Computed values

Calculations on rhombohedral YOCl with r2SCAN+rVV10 yield a theoretical smallest direct gap of 5.187 eV.